{"compound": "amorphous SiO₂ after drying, with 1.4 free OH/nm² and exposed, strained Si centers", "system": "C atom (bonded to 3 H, and to Si of the surface) of intact adsorbed AlMe3, coverage 0.69 per nm²", "method": "r2SCAN ΔSCF on r2SCAN+rVV10 geometries", "remark": "not checked against measurements; one small patch, and a learned potential made the glass; the surface is metastable, as it has a lower form; partly dissociated, with a bond stretched by over 18%; at best metastable, as a reacted form is lower", "C 1s core-level shift (CLS) referenced to C coordinated by 3 H and Al in the free AlMe3 molecule [eV]": 1.05, "ΔBE_initial(C 1s) vs. C bonded to 3 H and Al in AlMe3(g) [eV]": 1.90, "final-state (screening) part of the C 1s shift (relative to C bonded to 3 H and Al in gaseous AlMe3) [eV]": -0.85}
{"compound": "hydroxylated α-Al₂O₃(0001) slab carrying 15.3 bridging OH groups per square nanometer of surface", "system": "C atom (in C3H8HfN; bonded to 3 H and C) of the adsorbed product of the step O-H* + (O)2Hf(NEtMe)2* → (O)3Hf(NEtMe)* + HNEtMe (earlier: Hf(NEtMe)4 binds at O-H and loses NEtMe as HNEtMe, then the grafted group loses NEtMe as HNEtMe to another O-H), coverage 0.73 per nm²", "method": "r2SCAN ΔSCF on r2SCAN+rVV10 geometries", "remark": "not checked against measurements; the product may have lower forms", "C 1s core-level shift vs. C bound to 3 H and another C in gas-phase TEMAH [eV]": -1.02, "initial-state part of the C 1s shift (relative to C bonded to 3 H and C in gaseous Hf(NEtMe)4) [eV]": -0.39, "final-state (screening) part of the C 1s shift (relative to C bonded to 3 H and C in gaseous Hf(NEtMe)4) [eV]": -0.63}
{"compound": "clean monoclinic HfO₂(1̄11) surface", "system": "C atom (bonded to 3 H and Al, and to Hf of the surface) of intact adsorbed AlMe2Cl, coverage 0.76 per nm²", "method": "PBEsol ΔSCF on r2SCAN+rVV10 geometries", "remark": "not checked against measurements", "C 1s XPS chemical shift vs. gas-phase Al(CH3)2Cl (its C bonded to 3 H and Al) [eV]": -1.13}
{"compound": "bare Ru(0001)", "system": "C atom (bonded to 3 H and N; one of 6 alike) of intact adsorbed HfCp(NMe2)3, coverage 0.99 per nm²", "method": "r2SCAN ΔSCF on r2SCAN+rVV10 geometries", "remark": "not checked against measurements", "chemical shift ΔE_b of the C 1s core level, vacuum-referenced by adding the adsorbate-free surface's work function, relative to C bound to 3 H and N in an isolated HfCp(NMe2)3 molecule [eV]": 0.04, "initial-state part of the C 1s shift (relative to C bonded to 3 H and N in gaseous HfCp(NMe2)3, after adding the adsorbate-free surface's work function) [eV]": 2.61, "final-state (screening) part of the C 1s shift (relative to C bonded to 3 H and N in gaseous HfCp(NMe2)3, after adding the adsorbate-free surface's work function) [eV]": -2.57}
{"compound": "Si(100)(2×1) with 0.5 ML NH₂ and 0.5 ML H paired on each dimer, with NH₂ confined to one side of the row", "system": "C atom (bonded to H, 2 C and Mg; one of 7 alike) of intact adsorbed MgCp2, coverage 0.85 per nm²", "method": "HSE06 ΔSCF on r2SCAN+rVV10 geometries", "remark": "not checked against measurements; partly dissociated, with a bond stretched by over 18%", "C 1s XPS chemical shift vs. C bonded to H, 2 C and Mg in gaseous Cp2Mg [eV]": -2.36}